DFT results

Calculations on Sc3InSn2 in C2/c with r²SCAN yield a bare plasma frequency ω_pl of 2.49 eV, a √⟨v_F²⟩ of 2.65 ×10⁵ m/s, a ρ_0 × λ of 23.4 ×10⁻¹⁶ Ω m², a minimum plasma energy ħω_p of 2.07 eV, an ω_p,max of 2.98 eV and a ρλ product along the best axis of 16.9 ×10⁻¹⁶ Ω m².

With r²SCAN, we obtain for PbPt2Ce2 in P4/mbm a bare plasma frequency ω_pl of 2.70 eV, a √⟨v_F²⟩ of 2.85 ×10⁵ m/s, a ρ_0 × λ of 21.9 ×10⁻¹⁶ Ω m², a minimum plasma energy ħω_p of 2.56 eV, an ω_p,max of 2.94 eV and a ρλ product along the best axis of 18.5 ×10⁻¹⁶ Ω m².

With r²SCAN, we obtain for MnSc3B7 in Cmcm a bare plasma frequency ω_pl of 2.08 eV, a √⟨v_F²⟩ of 2.30 ×10⁵ m/s, a ρ_0 × λ of 29.6 ×10⁻¹⁶ Ω m², a minimum plasma energy ħω_p of 1.54 eV, an ω_p,max of 2.46 eV and a ρλ product along the best axis of 23.5 ×10⁻¹⁶ Ω m².

With r²SCAN, we obtain for LaAu4Ga in Cmcm a bare plasma frequency ω_pl of 4.56 eV, a √⟨v_F²⟩ of 6.31 ×10⁵ m/s, a ρ_0 × λ of 15.9 ×10⁻¹⁶ Ω m², a minimum plasma energy ħω_p of 3.44 eV, an ω_p,max of 5.43 eV and a ρλ product along the best axis of 11.1 ×10⁻¹⁶ Ω m².

Calculations on ZrSc2Sr3As6 in C2/m with r2SCAN+rVV10 yield a bare plasma frequency ω_pl of 3.16 eV, a √⟨v_F²⟩ of 4.87 ×10⁵ m/s, a ρ_0 × λ of 25.6 ×10⁻¹⁶ Ω m², a minimum plasma energy ħω_p of 2.47 eV, an ω_p,max of 3.46 eV and a ρλ product along the best axis of 21.4 ×10⁻¹⁶ Ω m².

With r²SCAN, we obtain for Sn2Ir3Ca in P6/mmm a bare plasma frequency ω_pl of 5.08 eV, a √⟨v_F²⟩ of 6.43 ×10⁵ m/s, a ρ_0 × λ of 14.2 ×10⁻¹⁶ Ω m², a minimum plasma energy ħω_p of 2.69 eV, an ω_p,max of 7.94 eV and a ρλ product along the best axis of 6.37 ×10⁻¹⁶ Ω m².

Calculations on Zn9Cu3Mg in C2/m with r²SCAN yield a bare plasma frequency ω_pl of 5.61 eV, a √⟨v_F²⟩ of 8.42 ×10⁵ m/s, a ρ_0 × λ of 14.4 ×10⁻¹⁶ Ω m², a minimum plasma energy ħω_p of 5.36 eV, an ω_p,max of 5.96 eV and a ρλ product along the best axis of 12.6 ×10⁻¹⁶ Ω m².

With r²SCAN, we obtain for Ga3RhSc4 in P4/mmm a bare plasma frequency ω_pl of 3.52 eV, a √⟨v_F²⟩ of 4.41 ×10⁵ m/s, a ρ_0 × λ of 19.0 ×10⁻¹⁶ Ω m², a minimum plasma energy ħω_p of 3.02 eV, an ω_p,max of 3.74 eV and a ρλ product along the best axis of 16.4 ×10⁻¹⁶ Ω m².